Simulation summary

Compound; Method; Height of Ru above the clean surface's top atoms [Å]; Displacement of Ru from the lattice site [Å]; Distance from Ru to the nearest Mo [Å]; Distance from Ru to the nearest Si [Å]; Bader charge of Ru [e]; Largest displacement of a host atom [Å]
Ru in place of one Si atom in the top plane of the Mo/Si-terminated tetragonal MoSi2(110) surface; rev-vdW-DF2; 0.18; 0.18; 2.58; 2.59; -0.38; 0.08